We ran r2SCANh on Ca3Bi2Ge3O12 (Ia-3d) and found that its volume per atom is 13.6 A^3/atom.
We ran r2SCAN on the MgNiIn4 (1 0 2) surface (I4/mcm) (spin polarization neglected) and found that its work function is 4.06 eV.
When a native Si interstitial in Hf2ZrNi4Si4 (Immm) is calculated with r2SCAN, the ΔV on adding one Si atom is 17.9 Å³ and the net cell magnetic moment change ΔM for one added Si atom is 0.00 μ_B.
We ran r2SCAN+rVV10 on AgCdGaTe3 (Cm) and found that its ρ_calc is 5.88 g/cm3, its E_hull (compound itself excluded from the hull) is 22 meV/atom and its cohesive energy is 2.86 eV/atom.